When ReSi18(NH)9(NH2)N20 (P1) is calculated with DFT (r2SCAN), the theoretical density is 3.03 g/cc and the energy of cohesion is 5.28 eV per atom.
When TiSi3 (Cmcm) is calculated with DFT (r2SCAN), the theoretical density is 3.77 g/cc, the decomposition energy (negative if stable) is 341 meV atom⁻¹, the energy of cohesion is 4.74 eV per atom and the total DOS at the Fermi energy is 0.35 per eV per atom.
When Y3SiN4F (P63mc) is calculated with DFT (r2SCAN), the theoretical density is 5.05 g/cc, the decomposition energy (negative if stable) is 52 meV atom⁻¹ and the energy of cohesion is 6.24 eV per atom.
We ran r²SCAN+rVV10 on Cu2HgSn2O4 (Pmn21) and found that its theoretical density is 8.62 g/cc, its decomposition energy (negative if stable) is 90 meV atom⁻¹, its energy of cohesion is 4.25 eV per atom and its total DOS at the Fermi energy is 0.11 per eV per atom.
We ran r²SCAN+U on AgFe4F14 (P-1) and found that its theoretical density is 3.88 g/cc and its decomposition energy (negative if stable) is 23 meV atom⁻¹.
We ran r²SCAN+rVV10 on Cu2MnHfS4 (C2/c) and found that its theoretical density is 5.68 g/cc and its energy of cohesion is 4.87 eV per atom.
When W2MnB2 (Cmmm) is calculated with DFT (r2SCAN), the theoretical density is 13.66 g/cc, the decomposition energy (negative if stable) is 80 meV atom⁻¹, the energy of cohesion is 6.66 eV per atom and the total DOS at the Fermi energy is 0.24 per eV per atom.
We ran DFT (r2SCAN) on Mn6CoIr2 (C2/m) and found that its theoretical density is 10.58 g/cc, its decomposition energy (negative if stable) is 46 meV atom⁻¹, its energy of cohesion is 4.56 eV per atom and its total DOS at the Fermi energy is 0.29 per eV per atom.
We ran DFT (r2SCAN) on TiIrBe2 (Fm-3m) and found that its theoretical density is 9.47 g/cc, its energy of cohesion is 5.45 eV per atom and its total DOS at the Fermi energy is 0.304 per eV per atom.
We ran r²SCAN+rVV10 on MnBe2Sb (P3m1) and found that its theoretical density is 5.06 g/cc, its decomposition energy (negative if stable) is 196 meV atom⁻¹, its energy of cohesion is 3.49 eV per atom and its total DOS at the Fermi energy is 0.26 per eV per atom.
We ran r²SCAN+U+rVV10 on TiW2O6 (P42/mnm) and found that its theoretical density is 8.43 g/cc and its decomposition energy (negative if stable) is 14 meV atom⁻¹.
When Ti3MnC (P4/nmm) is calculated with DFT (r2SCAN), the theoretical density is 5.03 g/cc, the energy of cohesion is 5.32 eV per atom and the total DOS at the Fermi energy is 0.774 per eV per atom.
We ran r²SCAN+rVV10 on SiP2N4S (P-3) and found that its theoretical density is 2.78 g/cc, its decomposition energy (negative if stable) is 72 meV atom⁻¹ and its energy of cohesion is 4.88 eV per atom.
When Sn3O4 (P21/c) is calculated with r²SCAN+rVV10, the theoretical density is 6.18 g/cc, the decomposition energy (negative if stable) is 25 meV atom⁻¹ and the energy of cohesion is 4.76 eV per atom.
We ran r²SCAN+U on Sc2Ti3IrO12 (P312) and found that its theoretical density is 5.10 g/cc and its decomposition energy (negative if stable) is 52 meV atom⁻¹.
When Fe2ScIrO6 (P-3m1) is calculated with DFT (r2SCAN), the theoretical density is 6.69 g/cc, the decomposition energy (negative if stable) is 103 meV atom⁻¹ and the energy of cohesion is 5.67 eV per atom.
We ran DFT (r2SCAN) on Fe3GaN4 (I-42m) and found that its theoretical density is 5.43 g/cc, its decomposition energy (negative if stable) is 60 meV atom⁻¹ and its energy of cohesion is 4.71 eV per atom.
We ran DFT (r2SCAN) on Ba7B38O6 (R-3) and found that its theoretical density is 4.30 g/cc, its decomposition energy (negative if stable) is 95 meV atom⁻¹ and its energy of cohesion is 6.12 eV per atom.
We ran r²SCAN+rVV10 on Na19Sm13Bi8O40 (P1) and found that its theoretical density is 6.55 g/cc and its decomposition energy (negative if stable) is 42 meV atom⁻¹.
When CuScO (P4/nmm) is calculated with DFT (r2SCAN), the theoretical density is 4.84 g/cc, the decomposition energy (negative if stable) is 224 meV atom⁻¹, the energy of cohesion is 5.61 eV per atom and the total DOS at the Fermi energy is 0.12 per eV per atom.
When LaHf4Mo2 (P4/nmm) is calculated with DFT (r2SCAN), the theoretical density is 11.43 g/cc, the decomposition energy (negative if stable) is 155 meV atom⁻¹, the energy of cohesion is 5.72 eV per atom and the total DOS at the Fermi energy is 1.58 per eV per atom.
We ran r²SCAN+U on Zn2NiO4 (P4122) and found that its theoretical density is 6.01 g/cc.
We ran r²SCAN+rVV10 on HfNb2O7 (P21/c) and found that its theoretical density is 6.74 g/cc, its decomposition energy (negative if stable) is 19 meV atom⁻¹ and its energy of cohesion is 7.21 eV per atom.
When Ca2La3Ge5 (P21/c) is calculated with DFT (r2SCAN), the theoretical density is 5.41 g/cc, the decomposition energy (negative if stable) is 29 meV atom⁻¹ and the total DOS at the Fermi energy is 0.24 per eV per atom.
When Rh2Sn6Ge (P-3m1) (non-spin-polarized) is calculated with DFT (r2SCAN), the theoretical density is 7.47 g/cc, the energy of cohesion is 4.02 eV per atom and the total DOS at the Fermi energy is 0.256 per eV per atom.
We ran DFT (r2SCAN) on Gd2IrO5 (P21) and found that its theoretical density is 9.63 g/cc, its decomposition energy (negative if stable) is 89 meV atom⁻¹ and its energy of cohesion is 6.29 eV per atom.
We ran LAK on CsRb2Al3Si14 (R-3) and found that its theoretical density is 2.89 g/cc and its decomposition energy (negative if stable) is 10 meV atom⁻¹.
We ran DFT (r2SCAN) on LiInTh2N4 (Cmmm) and found that its theoretical density is 8.74 g/cc, its decomposition energy (negative if stable) is 141 meV atom⁻¹ and its energy of cohesion is 5.44 eV per atom.
When MnSb2Se5 (P21/m) is calculated with r²SCAN+rVV10, the theoretical density is 5.47 g/cc, the decomposition energy (negative if stable) is 112 meV atom⁻¹, the energy of cohesion is 3.15 eV per atom and the total DOS at the Fermi energy is 0.11 per eV per atom.
When Cr7Ge (P4/nmm) is calculated with DFT (r2SCAN), the theoretical density is 6.93 g/cc, the decomposition energy (negative if stable) is 18 meV atom⁻¹, the energy of cohesion is 3.52 eV per atom and the total DOS at the Fermi energy is 0.31 per eV per atom.
When W2As2O9 (Pmn21) is calculated with r²SCAN+rVV10, the theoretical density is 5.57 g/cc and the energy of cohesion is 5.64 eV per atom.
We ran DFT (r2SCAN) on ThFeCo3Ir (P-6m2) and found that its theoretical density is 11.80 g/cc, its decomposition energy (negative if stable) is 273 meV atom⁻¹, its energy of cohesion is 5.48 eV per atom and its total DOS at the Fermi energy is 0.97 per eV per atom.